First-principles data

PBEsol run on diffusion of the interstitial O along the coincidence interface of Al3Sc(111) with N-terminated TiN(111), matched at 1:4 surface cells, rotated by 0°, TiN strained by -3.4% and -3.4% (remark: the same calculation in r2SCAN missed its lab check; an idealized interface) finished: migration barrier Em, [10-1] direction = 0.87 eV, migration barrier Em, [-12-1] direction = 0.87 eV, minimum migration barrier over directions, relative to the bulk value = 0.45 eV, migration barrier in the easiest direction minus the bulk's, plus the segregation energy = -0.49 eV
HSE06 run on W on Hf's site near the interface of monoclinic HfO2(001) on amorphous SiO2, 1.1 Å into the monoclinic HfO2 from interface 2, at a site bonded to 7 O (remark: one site in one model; this method missed its lab check; includes rebonding) finished: unrelaxed (vertical) level for charge -1→0, measured up from the VBM of monoclinic HfO2 = 3.89 eV, E_rel (q: -1 → 0, after the vertical transition) = 1.24 eV, ΔQ = (Σ mi ΔR_i²)^½ between charge states 0 and -1 = 5.4 amu^½ Å
HSE06 on r²SCAN geometries run on indium(III) phosphide (InP) (F-43m, #216), ordered As-for-P substitution (1 per 8 P sites), neutral In8P7As cell of symmetry F-43m, in shear on (111) along [11-2], other stresses relaxed (remark: not checked against measurements; a rough estimate, from a coarse k-mesh; earlier instabilities weren't tested) finished: theoretical shear strength estimated at the r2SCAN peak-stress strain = 5.29 GPa
r²SCAN run on A-lanthanum(III) oxide, complex of La-site Y and an O interstitial, charge 0, on the O site with 6 La at 2.73 Å finished: Bader effective charge of an individual O atom at a distance of 3.8 Å from the defect center = -1.37 e, Bader effective charge of an individual O atom at a distance of 4.2 Å from the defect center = -1.37 e, Bader effective charge of an individual O atom at a distance of 4.4 Å from the defect center = -1.37 e, Bader effective charge of an individual La atom at a distance of 4.6 Å from the defect center = 2.09 e, Bader effective charge of an individual O atom at a distance of 4.8 Å from the defect center = -1.35 e, Bader effective charge of an individual O atom at a distance of 4.9 Å from the defect center = -1.37 e
HSE06 (partly with r²SCAN force constants) + T-matrix run on zinc(II) oxide (ZnO), Zn-site Ce, charge +2 (remark: not checked against measurements; the defect's scattering is probably a little low; a charged defect's resonance can depend on the cell's size) finished: ν_res, lowest resonant scattering frequency of phonons, sharp or broad, from phase shifts = 1.4 THz
r²SCAN run on gallium zinc oxide (amorphous, 1 Ga per 1 Zn), Zn atom (bonded to 5 O; to 4 O without the defect; 3.85 Å from the defect) at interstitial H (charge -1; as a hydroxyl; nearest metals Ga at 2.4 Å, Ga at 2.6 Å, Zn at 2.7 Å, Ga at 2.8 Å and Ga at 2.8 Å) (remark: not checked against measurements; a learned potential made the glass; metals trap two of the electrons; without the cell's charged background, about 0.2 eV higher per unit of positive charge; with the core hole its sign may differ) finished: Zn 1s binding energy shift in the initial-state approximation, relative to the Zn mean in the pristine film = -0.35 eV, defect-induced initial-state shift in the Zn 1s binding energy of the same atom = -0.46 eV
r²SCAN ΔSCF run on α-aluminium oxide, complex of Al-site C and Al-site Y, charge +1, atom: O with 1 C at 1.30 Å, 1 Al at 2.02 Å and 1 Y at 2.38 Å, 1.3 Å from the defect (remark: such values missed their lab check) finished: O 1s core-electron binding energy shift (ΔCEBE) relative to the pristine lattice = 2.93 eV, initial-state component of the oxygen 1s XPS chemical shift, referenced to the defect-free host = 3.00 eV, final-state contribution to the O 1s core-level shift relative to the perfect crystal = -0.07 eV
optB88-vdW//rev-vdW-DF2 run on H* on Si-terminated Mo3Si(110) with N(CH3)2* preadsorbed at a coverage of 3.7 nm⁻², 1.35 nm² cell (remark: the same calculation in rev-vdW-DF2 missed its lab check on clean surfaces; the search may have missed a lower arrangement of the layer) finished: E_form (ref. H2(g)) = -0.05 eV, weakening of adsorption relative to the clean surface (positive if weaker) = -0.03 eV
r²SCAN+rVV10 run on CaF2(111), reaction Ca* + 2 F* + pyridine(g) → Ca vacancy + CaF2(py)(g) (py = pyridine) at a top Ca atom (originally bonded to 7 F), 1.52 nm² cell (remark: not checked against measurements) finished: ΔE_rxn per atom removed (overall reaction) = 5.46 eV
RPBE on rescaled r²SCAN geometries run on palladium monosilicide (PdSi) (Pnma, #62), free-standing [010] nanowire (d = 0.47 nm), 4 atoms per repeat, as Pd2Si2, 300 K, current along the wire (remark: not checked against measurements; gapped, so only thermal carriers conduct and the value is very unsure) finished: ballistic conductance Gb = 0.787 G₀, ballistic conductance per unit area = 0.347 ×10¹⁵ S/m², Sharvin conductance per unit area relative to the bulk value = 0.715, (σ/τ)/(σ/τ)_bulk at equal constant τ = 0.605
HSE06 + transition-state theory with r²SCAN prefactors run on H_i in a-In-Si-Zn-O (In:Si:Zn = 3:1:2), 145-atom sample no. 6 (remark: a learned potential made the glass; the activation energy is too high, to judge by measurements on In-Ga-Zn oxides) finished: diffusion activation energy of the defect (charge state +1, 100–400 °C) = 1.04 eV, log D0 (base 10, D0 in cm²/s) from the Arrhenius relation D = D0 exp(-Ea/kT), q = +1, 100 to 400 °C = -2.1
RPBE run on NiAl (CsCl-type) Σ7(321)[-111] STGB with W substituted for Al, 1.09 solute atoms per nm² (remark: not checked against measurements) finished: energy of segregation from the same kind of site in bulk NiAl to the most stable site (negative if bound) = -0.31 eV